First-principles data

r2SCAN+rVV10 predicts that orthorhombic InSnBr$_2$Cl in Imm2 has a mean net atomic charge of In from Bader analysis of 0.90 e, a mean net atomic charge of Sn from Bader analysis of 1.01 e, a mean net atomic charge of Br from Bader analysis of -0.62 e and a mean net atomic charge of Cl from Bader analysis of -0.67 e.
r2SCAN predicts that tetragonal SrCu$_9$Si$_4$ in I4/mcm has an electronic density of states at the Fermi level N(E$_F$) of 0.16 per eV per atom.
r2SCAN gives trigonal Ba$_3$SrZn$_8$ in P3m1 a plasma energy of 3.20 eV, a v$_F$,rms of 4.37 ×10⁵ m/s, a resistivity–mean free path product (ρλ) of 22.7 ×10⁻¹⁶ Ω m², a minimum plasma energy ħω_p of 3.00 eV, a maximum plasma energy ħω_p of 3.30 eV and a resistivity × MFP along the best axis of 21.7 ×10⁻¹⁶ Ω m².
r2SCAN+U predicts that rhombohedral InAlCr$_2$O$_6$ in R3 has a μ_0M_s of 0.69 T.